wurtzite-type CoO(0001) surface with a bridging OH coverage of 5.7 nm⁻² (model of the native oxide of Co), reaction O-H* + Hf(NMe2)4 → O-Hf(NMe2)3* + HNMe2 (Hf(NMe2)4 = tetrakis(dimethylamido)hafnium) at a full inhibitor layer of butanethiol (bound by BuSH + OH* → C4H9S* + H2O; 5.7 per nm²), less one molecule per cell,, 1.40 nm² surface unit cell, gas-phase pressure of 10 Pa / transition-state theory on HSE06-D3(BJ)//r2SCAN+rVV10 (remark: not checked against measurements; from a constrained structure, not a true saddle; with estimated vibrations) / Arrhenius activation energy of the surface reaction starting from the adsorbed state at 250 °C 3.74 eV / decadic logarithm of the rate coefficient in s⁻¹ for reaction out of the adsorbed state at 250 °C -26.2 / log10 of the reactive sticking probability at 250 °C -40.8
the gas-phase dissociation Hf(NMe2)2(OMe)⁺ → Hf(NMe2)(OMe) + NMe2⁺ / ωB97M-V//ωB97X-D3(BJ) (remark: not checked against measurements; a ground state's spin is unsure; the ion is taken intact, though it has a lower isomer) / dissociation energy at 0 K 7.00 eV
a-InGaZnO (In:Ga:Zn = 1:3:6), O atom (bonded to 1 Ga and 3 Zn; 3.81 Å from the defect) at interstitial H (charge -1; as a hydroxyl; nearest metals Zn at 2.4 Å, Zn at 2.4 Å, In at 2.6 Å, Zn at 2.7 Å and Zn at 2.7 Å) / r²SCAN (remark: not checked against measurements; a learned potential made the glass; metals trap two of the electrons, and in HSE06 such forms are almost never as stable as charge +1; without the cell's charged background, about 0.2 eV higher per unit of positive charge; with the core hole its sign may differ) / initial-state oxygen 1s core-electron binding energy minus its mean value in the film without defects 0.42 eV / O 1s binding energy shift without final-state effects, relative to the same atom in the absence of the defect 0.18 eV
InGaZnO4 (amorphous, quench rate = 3 K/ps), O atom (neighbours Ga at 1.81 Å (which has 4 O), Ga at 1.89 Å (6 O), In at 2.22 Å (6 O); 2.7 Å from the defect) at interstitial H (charge -1; as H on metal; nearest metals Zn at 1.6 Å, Ga at 2.0 Å, Zn at 2.2 Å, Zn at 2.8 Å and Ga at 2.9 Å) / LAK on r2SCAN geometries (remark: such values missed their lab check; a learned potential made the glass; usually not the lowest form at this charge) / electric quadrupole coupling constant C_Q of the O-17 nucleus 5.28 MHz / EFG asymmetry parameter η 0.89
Si substituting for Ni at the (111) twin boundary in MnP-type NiSi, one antisite atom per 1.14 nm² / r²SCAN (remark: not checked against measurements; the cut leaves faces that lie above the crystal's plain ones) / Rice-Wang change in cleavage energy per antisite atom, negative when the antisite atom embrittles, with the atom kept in the surface site it has on cleavage -0.74 eV / change in the work of separation per area (antisite atom left where the cleavage finds it) -0.10 J/m² / free-surface segregation energy from a substitutional site in bulk NiSi (negative if bound) (antisite atom left where the cleavage finds it) -2.05 eV
a-SiO2 functionalized with OH at 4.1 groups/nm², N atom (in C4H12N, which has no bond to the surface; bonded to 2 H and 2 C; donating 2 H bonds to O) of reacted HNEt2 (turned into C4H12N (with H from the slab, with no bond to the surface)), adsorbate coverage of 0.69 per nm² / r2SCAN ΔSCF on r2SCAN+rVV10 geometries (remark: not checked against measurements; one small patch, and a learned potential made the glass; the surface is metastable, as it has a lower form; other products may be lower) / core-level N 1s binding-energy shift (relative to N bonded to H and 2 C in gaseous HNEt2) 2.70 eV / initial-state part of the N 1s shift (relative to N bonded to H and 2 C in gaseous HNEt2) 3.55 eV / final-state (screening) part of the N 1s shift (relative to N bonded to H and 2 C in gaseous HNEt2) -0.85 eV
4H-SiC (space group P63mc), complex formed by aluminum at the silicon position and a carbon self-interstitial (Al(Si)–C(i)), 4H polytype, charge 0, Cs symmetry, local vibrational mode: the 2nd highest of 2, in a phonon gap / RPBE at r2SCAN's lattice (remark: its lab check passed, but had no case like this) / vibrational frequency in the harmonic approximation 708 cm^-1
the gas-phase dissociative electron attachment e⁻ + NiOI → NiO + I⁻ / r2SCAN-D4//ωB97X-D3(BJ) (remark: not checked against measurements) / thermochemical reaction threshold ΔE(0 K) -0.44 eV
O vacancy with added NH near the interface of amorphous Al2O3 on amorphous InGaZnO4, 0.7 Å deep in a-InGaZnO4, measured from interface 2 / HSE06 (remark: one site in one model) / net spin moment of the cell at charge 0 0.00 μB
free pair of neutral beryllium and niobium atoms, lowest state found, head-on (180° c.m. scattering), c.m. energies / scalar-relativistic LDA (remark: not checked against measurements) / minimum internuclear distance at a collision energy of 1000 eV 0.3505 angstrom / minimum internuclear distance at a collision energy of 3000 eV 0.2083 angstrom
RhBr3 (space group C2/m) / rev-vdW-DF2 (remark: has imaginary modes) / phonon cutoff frequency ν_max, excluding LO–TO splitting 251 cm^-1 / zero-point energy 0.027 eV atom⁻¹ / vibrational entropy S_vib(298 K), per mol f.u. 150.1 J/(mol K)
Cl substituting for Ru at the Σ5 (210)[001] symmetric tilt grain boundary in CsCl-type RuAl, 0.84 solute atoms per nm² / PBEsol (remark: not checked against measurements) / E_seg at the most stable site vs. the same site type in bulk RuAl (negative if bound) -1.45 eV
a-InGaZnO (In:Ga:Zn = 2:3:1), O atom (bonded to 3 Ga at 1.87 to 1.99 Å), quenched sample no. 2, free of defects / LAK on r2SCAN geometries (remark: such values missed their lab check; a learned potential made the glass) / electric quadrupole coupling constant C_Q of the O-17 nucleus 5.29 MHz
gas-phase dissociation GaMe(NH2)2 → Ga(NH2)2 + CH3 / r2SCAN-D4//ωB97X-D3(BJ) (remark: not checked against measurements) / bond dissociation energy (BDE) at 0 K 3.08 eV
bixbyite In2O3 (space group Ia-3), complex formed by titanium at the indium position and an oxygen self-interstitial (Ti(In)–O(i)), charge 0, spin 1/2, on the In site with 6 O at a mean 2.19 Å, about C1 symmetry, nucleus: Ti with 7 O at 1.85 to 2.23 Å, part of the defect, 1.85 Å from the atom with the most spin / HSE06 (remark: transition-metal guests' couplings missed their lab check; this charge is never the stable one; much of the isotropic part may be the PAW potential's error; the orbital term is left out, and may be large) / ⁴⁷Ti principal hyperfine coupling constant (smallest in magnitude) 3.74 MHz / principal titanium-47 hyperfine parameter of intermediate magnitude 4.00 MHz / ⁴⁷Ti hyperfine matrix eigenvalue with the largest absolute value 4.26 MHz / core-polarization contribution to the ⁴⁷Ti isotropic hyperfine coupling -2.56 MHz
monoclinic HfO2 (space group P21/c), Co on Hf's site, net spin 2 μB at charge +1 and 3 μB at charge 0, in a metastable form at charge 0 / DD-r2SCAN (remark: the same atoms are lower as another defect; the spin is unsure; a lower electronic state was found; the host also self-traps holes; such values missed their lab check) / vertical optical transition energy for hole ionization at q = +1 2.21 eV
W(110)-supported Mg6 cluster, no chemical reaction with the support / PBEsol (remark: the same calculation in r2SCAN+rVV10 missed its lab check; a larger cell may hold a lower, longer shape) / energy of the heaped or upright form less the flat-lying form 1.49 eV
polar orthorhombic (Pca21) HfO2 with Sr on 3.12% of the cation sites and compensating vacancies on 1.56% of the O sites, (111) thin film, in-plane biaxial strain +2%, one Hf31SrO63 quasirandom supercell, homogeneous ferroelectric switching with the path passing through the tetragonal polymorph / r2SCAN+rVV10 (remark: not checked against measurements; the tetragonal structure is no minimum here, so the path may pass by others) / polarization switching barrier 51.3 meV per formula unit / E_reversed − E_initial (dopants fixed in place) 19.7 meV per formula unit / Ps along c (ΔP/2) 44.0 μC/cm² / spontaneous polarization along the film normal 25.0 μC/cm²
cubic Y2O3 (space group Ia-3), Be on Y's site, on the 8a site with 6 O neighbours at a mean 2.28 Å / DD-RSH-CAM (remark: this charge state isn't settled) / Be–O nearest-neighbour bond length for charge +3 1.63 angstrom / off-center distance of the Be dopant, charge state +3 0.95 angstrom / Be–O nearest-neighbour bond length for charge +2 1.62 angstrom / off-center distance of the Be dopant, charge state +2 0.94 angstrom / Be–O nearest-neighbour bond length for charge 0 1.58 angstrom / off-center distance of the Be dopant, charge state 0 1.12 angstrom
CH3OH* dissociation to CH2OH* + H* on F/Mo(110) with 10.7 F atoms/nm², 1.12 nm² surface supercell / rev-vdW-DF2 (remark: this method missed its lab check on clean surfaces' barriers; the layer rearranges into a higher form than its reference, and a lower one may exist; the layer has a lower arrangement that the search missed; the barrier may be too high, as the path starts above the reactants' lowest state; counts from the reactant's rearranged layer; the top may be too high, as its layer is in a higher form than the reactant's) / reverse Ea relative to isolated adsorbed products 1.16 eV
perovskite SrTiO3, (001) film clamped to the lattice of BaSnO3, space group Ima2, pseudocubic axes a ≤ b / PBEsol on r2SCAN+rVV10 geometries (remark: this method missed its lab check) / high-frequency dielectric constant along a 5.00 / high-frequency dielectric constant along b 5.00 / c-axis electronic dielectric constant 5.52
a single Cu adatom on graphene / r2SCAN+rVV10 (remark: this method missed its lab check on barriers) / lowest-barrier direction's hop activation energy 0.004 eV
reaction Co(CO)3(NO)(g) + Al(CH3)3(g) → CoAl(s) + HCN(g) + 4 CO(g) + 2 H2(g) + CH4(g) / rev-vdW-DF2 (remark: this method missed its lab check, putting depositions too far uphill) / ΔE_rxn (electronic) 2.39 eV / ΔrG at 200 °C, pi = 1 bar for every gas -1.67 eV / ΔrG at 300 °C, pi = 1 bar for every gas -2.40 eV / ΔrG at 400 °C, pi = 1 bar for every gas -3.12 eV
a-InGaZnO (In:Ga:Zn = 3:1:1), In atom (bonded to 5 O; 2.57 Å from the defect) at an O vacancy holding one H (charge -1; as H on metal; the missing O was bonded to 3 In and 1 Ga; nearest metals Ga at 1.7 Å, In at 2.4 Å, In at 2.6 Å, In at 2.9 Å and In at 3.4 Å) / r²SCAN (remark: such values missed their lab check, which had only other elements; a learned potential made the glass; it may ionize in a larger cell; metals trap two of the electrons, and in HSE06 such forms are almost never as stable as charge +1; includes a lasting rearrangement of the glass) / quadrupole coupling constant C_Q of ¹¹⁵In 235 MHz / EFG asymmetry parameter η 0.83
aqueous oxidation of the Si-Si bond of Si(SiH3)(SnH3)(OH)-SiH3 (a cluster model of SiGeSn) by peracetic acid, 3 additional explicit water molecules, 1 M etchant, stepwise oxidation / B3LYP-D4/C-PCM (remark: this method missed its lab check) / free energy rise between the two structures that determine the ωB97M-V barrier (25 °C) 70.6 kJ mol⁻¹
fluorinated (010)-oriented beta-phase Ga2O3, fluorine areal density 11.6×10¹⁴ cm⁻², ligand transfer F* + AlCl3 → Cl* + AlFCl2, which hands Cl to a top Ga atom (originally bonded to 3 F and 2 O), surface unit cell of 1.37 nm² / transition-state theory on ωB97M-V//r2SCAN+rVV10 (remark: r2SCAN+rVV10 missed its lab check on barriers; a higher saddle may lie on the way; the products lie above the transition state; the surface is metastable, as it has a lower form) / log10 k_ads→TS (s⁻¹) at 150 °C, adsorbed state as reactant 3.9 / log10 k_ads→TS (s⁻¹) at 250 °C, adsorbed state as reactant 5.6 / log10 k_ads→TS (s⁻¹) at 350 °C, adsorbed state as reactant 6.8
baddeleyite (ZrO2), magnesium at the zirconium position (Mg(Zr)), charge -1, spin 1/2, about C1 symmetry, nucleus: Zr with 7 O at 2.05 to 2.25 Å, 2.25 Å from the atom with the most spin / PBEsol on HSE06 geometries (remark: this charge is never the stable one; the isotropic part lacks core polarization) / ⁹¹Zr dipolar hyperfine term T (A∥ = a_iso + 2T) 0.38 MHz
L12 Zn3Ti / RPBE//rev-vdW-DF2 (remark: not checked against measurements) / ΔGf(200 °C), harmonic approximation -0.153 eV atom⁻¹ / ΔGf(300 °C), harmonic approximation -0.147 eV atom⁻¹ / ΔGf(400 °C), harmonic approximation -0.141 eV atom⁻¹
the reaction Ru(Me-amd)2* → Ru(Me-amd)* + Me-amd* on Ru(0001), Me-amd: N,N'-dimethylacetamidinate / RPBE//rev-vdW-DF2 (remark: this method puts whole depositions too far uphill) / reaction energy relative to isolated adsorbed species, without coadsorbate interactions -0.49 eV
loss of NH3 from Ir(CO)(NH3) to give Ir(CO) in the gas phase / PBE0-D3(BJ)//ωB97X-D3(BJ) (remark: not checked against measurements) / bond dissociation energy (BDE) at 0 K 1.80 eV
Ru(CO)2⁺ + F + 2e⁻ channel in electron ionization of gaseous RuF(CO)2 / r2SCAN-D4//ωB97X-D3(BJ) (remark: not checked against measurements) / thermochemical reaction threshold ΔE(0 K) 12.60 eV
gaseous tBuOH, name: tert-butanol / binary-encounter-Bethe (BEB) theory on Hartree-Fock orbitals with an ωB97M-V threshold (remark: not checked against measurements) / total electron-impact ionization cross section Q_ion(12 eV) 0.172 Å² / total electron-impact ionization cross section Q_ion(15 eV) 0.847 Å² / total electron-impact ionization cross section Q_ion(20 eV) 3.35 Å² / total electron-impact ionization cross section Q_ion(30 eV) 7.43 Å² / total electron-impact ionization cross section Q_ion(50 eV) 11.1 Å² / total electron-impact ionization cross section Q_ion(70 eV) 12.1 Å²